Calculated properties

ZnTe [F-43m], As on Te's site at the coherent twin boundary on (111), a rotation twin, charge -1 by PBEsol on r²SCAN geometries (remark: not checked against measurements) → segregation energy (on the site nearest the fault plane, negative if bound, from the side of the polar fault on which the guest's energy is lower) 0.024 eV, segregation energy (on the lowest site near the fault, negative if bound, from the side of the polar fault on which the guest's energy is lower) 0.000 eV
gas-phase dissociative ionization e⁻ + ZrCl(NMe2)2 → ZrCl(NMe2) + NMe2⁺ + 2 e⁻ by PBE0-D3(BJ)//ωB97X-D3(BJ) (remark: not checked against measurements; a ground state's spin is unsure; the ion is taken intact, though it has a lower isomer) → thermochemical threshold energy at 0 K 12.59 eV
N(CH3)2* dissociation to CH3NCH2* + H* at the (321) surface of molybdenum by optB88-vdW//rev-vdW-DF2 (remark: the same calculation in rev-vdW-DF2 missed its lab check) → activation barrier from the adsorbed reactant 0.56 eV
SrNi3Ge2 [P63/mmc], averaged over orientations, single crystal with fully diffuse surfaces by r²SCAN + spin-orbit coupling + a Boltzmann size-effect model (remark: not checked against measurements; its bulk resistivity comes from a calculation that missed its lab check) → thin-film resistivity at 295 K (5 nm thick) 143 μΩ cm, thin-film resistivity at 295 K (10 nm thick) 108 μΩ cm, thin-film resistivity at 295 K (20 nm thick) 89.6 μΩ cm, thin-film resistivity at 295 K (50 nm thick) 78.3 μΩ cm
wurtzite ZnO [P63mc], Ga on Zn's site next to a vacancy of Zn, charge +1, spin 1, about Cs symmetry, nucleus: Zn with 4 O at 1.93 to 2.01 Å, 2.01 Å from the atom with the most spin, mean of 2 alike by DD-PBE0 on HSE06 geometries → quadrupole coupling eQVzz/h of ⁶⁷Zn 17.4 MHz, net spin on the atom (in its Voronoi cell) 0.008 electrons
e + SOF3 → F + SOF2+ + 2e (dissociative ionization, gas phase) by CCSD(T)//ωB97X-D3(BJ) (remark: not checked against measurements) → thermochemical threshold energy at 0 K 13.04 eV
4H-SiC(0001) that is otherwise covered with H, reaction CH3Cl(g) → CH3* + Cl* (dissociative adsorption) at two neighbouring top atoms (bare Si and bare Si), 0.98 nm² slab cell by HSE06-D3(BJ)//r²SCAN+rVV10 (remark: r2SCAN+rVV10 missed its lab check on barriers; a spin crossing wasn't calculated; its electronic state is in doubt) → transition-state energy (relative to the separated reactants) -0.10 eV
CH3F adsorbate on Ir(111) by rev-vdW-DF2 → C-H bond length within the adsorbate 1.10 Å, C-F bond length within the adsorbate 1.41 Å
clean C54 TiSi2(001) surface, O atom (bonded to H and C, and to Ti of the surface) of intact adsorbed MeOH, at a coverage of 0.64/nm² by PBEsol ΔSCF on r²SCAN+rVV10 geometries (remark: its lab check passed, but had no case like this; the thin slab distorts; the surface is metastable, as it has a lower form) → core-level O 1s binding energy (from the Fermi level, calibrated to one measured line) 534.26 eV
N on O's site in amorphous InGaZnO4, at an O site originally bonded to Ga at 1.89 Å, Ga at 1.89 Å, In at 2.20 Å by HISS (remark: a learned potential made the glass; not checked against measurements, and a related check on crystals missed; a single hole may be bound too weakly; one site in one model) → transition level below conduction band (+1/0) 1.44 eV, transition level below conduction band (0/-1) 0.85 eV, transition level above valence band (+1/0) 1.85 eV, transition level above valence band (0/-1) 2.44 eV
amorphous Al2O3 with 7.2 OH per nm², reaction SiCl4 → SiCl3* + Cl*, 1.11 nm² cell by r²SCAN+rVV10 (remark: one patch of a glass that a learned potential made; other bonds change too; the slab has a lower form) → Bader charge of the reacting Al atom at the transition state 2.60 e, Bader charge of the reacting O atom at the transition state -1.52 e, Bader charge of the reacting Si atom at the transition state 3.08 e, Bader charge of the reacting Cl atom at the transition state -0.75 e
Ga2O3 in the amorphous state, O atom (bonded to 3 Ga; 3.75 Å from the defect) at an O vacancy (charge +2; the missing O was bonded to 3 Ga; nearest metals Ga at 1.9 Å, Ga at 2.1 Å, Ga at 2.3 Å, Ga at 3.0 Å and Ga at 3.1 Å) by r²SCAN (remark: not checked against measurements; a learned potential made the glass; includes a lasting rearrangement of the glass; without the cell's charged background, about 0.2 eV higher per unit of positive charge; with the core hole its sign may differ) → initial-state O 1s binding-energy shift (relative to its element's mean in the defect-free film) -0.88 eV, initial-state O 1s binding-energy shift (relative to the same atom without the defect) -0.22 eV
Σ5 (310)[001] symmetric tilt grain boundary in rock-salt TiN by LAK + Landauer transport (remark: the same calculation in r2SCAN missed its lab check on pure metals' clean boundaries) → specific resistance 1.64 fΩ m², mean electron reflection probability 66.2 %, Landauer conductance per area 0.4046 ×10¹⁵ S/m²
SiGe (F-43m) with P on 6.25% of the Si sites (1.5×10²¹ cm⁻³), ordered alloy, periodic array of neutral dopants, at the undoped r2SCAN lattice, no spin-orbit coupling by TASK on r²SCAN geometries (remark: the same calculation in HSE06 missed its lab check; the sampled k-points may miss some valleys) → optical effective mass (undoped host with as many electrons in jellium) 0.380 m_e, unscreened plasma energy (undoped host with as many electrons in jellium) 2.31 eV
bare cobalt(0001), reaction CoCp2 → C10H9Co* + H* (by C-H scission; CoCp2 = bis(cyclopentadienyl)cobalt) at a full inhibitor layer of aniline (bound by aniline → C6H6N* + ½ H2; 2.0 per nm²), less one molecule per cell,, lateral cell area: 1.47 nm² by r²SCAN+rVV10 (remark: not checked against measurements; an unconfirmed saddle) → transition-state energy (relative to the separated reactants) -0.66 eV, activation barrier (from the adsorbed state) 0.37 eV, shift of the transition-state energy by the inhibitor (inhibited less uninhibited surface, each at its best site) 0.35 eV
amorphous Ga-Zn oxide (Ga:Zn = 1:2), Zn atom (bonded to 4 O; 3.41 Å from the defect) at an O vacancy (charge +2; the missing O was bonded to 4 Zn; nearest metals Zn at 2.1 Å, Zn at 2.4 Å, Zn at 2.5 Å, Zn at 2.9 Å and Ga at 3.0 Å) by r²SCAN (remark: not checked against measurements; a learned potential made the glass; includes a lasting rearrangement of the glass; without the cell's charged background, about 0.2 eV higher per unit of positive charge; with the core hole its sign may differ) → initial-state Zn 1s binding-energy shift (relative to its element's mean in the defect-free film) -0.12 eV, initial-state Zn 1s binding-energy shift (relative to the same atom without the defect) 0.18 eV
SnO2 (P42/mnm) with Sb on 6.25% of the Sn sites (1.7×10²¹ cm⁻³), periodic array of neutral dopants, at the undoped r2SCAN lattice, no spin-orbit coupling by LAK on r²SCAN geometries (remark: not checked against measurements) → Fermi level above the conduction band edge (undoped host with as many electrons in rigid bands) 1.537 eV, density of states at the Fermi level (undoped host with as many electrons in rigid bands) 2.3e+21 per eV per cm³
Al(N(CH3)2)2(Me-amd)/IrAl(110) (Al/Ir-terminated), Me-amd: N,N'-dimethylacetamidinate by RPBE//rev-vdW-DF2 (remark: the same calculation in rev-vdW-DF2 missed its lab check) → adsorption energy (negative if bound) -0.43 eV, formation energy (against Al(s), CH4(g), NH3(g) and H2(g)) 8.29 eV
zinc-blende Si0.5Ge0.5 [F-43m, #216], H_{i}–F_{i} center, an ordered alloy, charge 0, atom: Ge with 1 H at 1.59 Å and 3 Si at 2.38 Å, 1.6 Å from the defect by PBEsol ΔSCF on r²SCAN geometries (remark: such values missed their lab check; one k-point can split like atoms by about 0.3 eV) → core-level Ge 2p binding-energy shift (relative to the perfect crystal) 0.30 eV
the gas-phase dissociative electron attachment e⁻ + Ir(PF3)3 → Ir(PF3)2 + PF3⁻ by r²SCAN-D4//ωB97X-D3(BJ) (remark: not checked against measurements) → thermochemical threshold energy at 0 K 2.24 eV
isolated neutral Nb–Bi atom pair, lowest potential curve found, separated-atom asymptote set to zero by scalar-relativistic ωB97M-V (remark: not checked against measurements; lacks spin-orbit coupling, which matters here) → interaction energy (1.1 Å apart) 197.5 eV, interaction energy (1.2 Å apart) 132.7 eV, interaction energy (1.3 Å apart) 90.17 eV, interaction energy (1.4 Å apart) 61.42 eV, interaction energy (1.5 Å apart) 41.47 eV, interaction energy (1.6 Å apart) 27.47 eV
clean (0001) surface of β-Si3N4, O atom (bonded to O, and to N of the surface) of intact adsorbed O2, at a coverage of 0.67/nm² by r²SCAN on r²SCAN+rVV10 geometries (remark: the surface is metastable, as it has a lower form; at best metastable, as a reacted form is lower; less sure, as electrons probably drifted into a level that the hole pulls down) → Bader charge of O (with the core hole, counting its charge) -0.12 e, adsorbate's gain of Bader electrons with the core hole (which overstates the charge transfer) 0.80
electron-induced loss of a singly charged fluorine cation from gas-phase InFCl2 leaving neutral InCl2 and 2 free electrons by B2GP-PLYP-D3(BJ)//ωB97X-D3(BJ) (remark: not checked against measurements) → thermochemical threshold energy at 0 K 21.77 eV
hydroxylated monoclinic ZrO2(-111), with 4.5 bridging OH per nm², reaction O-H* + SiMe2(NMe2)2 → O-SiMe2(NMe2)* + HNMe2 (SiMe2(NMe2)2 = bis(dimethylamino)dimethylsilane), 1.33 nm² cell by r²SCAN+rVV10 (remark: not checked against measurements) → reaction energy (from the separated reactants to the adsorbed products) -2.01 eV, reaction energy (from the separated reactants to the separated products) -1.55 eV, desorption energy of the gaseous product 0.46 eV
Co-substituted polar orthorhombic Hf0.5Zr0.5O2 with Co on 6.25% of cation sites and 3.12% of the O sites vacant to compensate it, no applied stress, Hf15Zr15Co2O62 quasirandom supercell (one configuration), homogeneous reversal via polar-spacer layer interchange by r²SCAN (remark: not checked against measurements) → switching barrier 46.6 meV per formula unit, energy of the reversed state relative to the start, with the dopants left in place 33.5 meV per formula unit, spontaneous polarization (half the charge switched along c) 43.5 μC/cm²
CaAg [Cmcm, #63] by r²SCAN (remark: not checked against measurements) → ballistic conductance per area (across the (001) plane) 0.638 ×10¹⁵ S/m², ballistic conductance per area (across the (100) plane) 0.429 ×10¹⁵ S/m², ballistic conductance per area (across the (010) plane) 0.491 ×10¹⁵ S/m², ballistic conductance per area (across the (110) plane) 0.450 ×10¹⁵ S/m², ballistic conductance per area (across the (101) plane) 0.583 ×10¹⁵ S/m², ballistic conductance per area (across the (011) plane) 0.630 ×10¹⁵ S/m²
the reaction AlHI2* → AlHI* + I* on Cu(111) by harmonic transition-state theory on optB88-vdW//rev-vdW-DF2 (remark: the same calculation in rev-vdW-DF2 missed its lab check on barriers; an adsorbate has partly split) → log10 of the backward rate constant in s⁻¹ (300 °C, per site at unit coverages) 12.1
a Si dangling bond (backed by one Ge, one O and one Si) near the interface of HfO2/SiO2 on Si0.75Ge0.25(001) strained to Si, 0.6 Å into the Si0.75Ge0.25 from interface 1, the upper (001) face of Si0.75Ge0.25 against SiO2, total charge 0, reaction: Si• + H2S → Si-SH + H by HSE06 (remark: one path at one site in one model; the released atom ends up bonded, not free; an end point may not be fully relaxed; more than one step, with one saddle converged; not checked against measurements) → energy of the transition state relative to the neutral dangling bond alone and H2S in the gas 1.33 eV
gas-phase reaction Sn(NHMe)4 → Sn(NHMe)3 + NHMe by PBE0-D3(BJ) (remark: not checked against measurements) → bond dissociation enthalpy at 298 K 245.6 kJ/mol, reaction entropy at 298 K and 1 bar 182 J/(mol K)
interstitial hydrogen in amorphous indium gallium zinc oxide (In:Ga:Zn = 2:1:2), -1 charge, hydroxyl H on an O linked to Zn at 2.04 Å and In at 2.23, 2.41 Å, next O at 2.0 Å from H by r²SCAN (remark: a learned potential made the glass; this method's wavenumbers just missed their lab check) → harmonic O-H stretch wavenumber 3392 cm-1, O-H bond length 0.984 Å, Bader charge of H 0.58 e
the gas-phase reaction As(NHMe)3 → AsH(NHMe)2 + HN=CH2 by CCSD(T)//PBE0-D3(BJ) (remark: not checked against measurements) → activation enthalpy at 298 K (one step) 221.6 kJ/mol
the aqueous cleavage of the Si-O bond of SiF3-OSi(OH)F2 (a cluster model of SiO2) by water, 3 further explicit waters, in pure water, associative path by ωB97M-V/SMD//B3LYP-D4 (remark: this method missed its lab check; no saddle was found, so a constrained structure stands in for it; in ωB97M-V/SMD it lies below a neighboring minimum, so is no barrier from that side) → Gibbs energy of the first transition state relative to the separated reactants (Si-O forms, 25 °C) 12.2 kJ/mol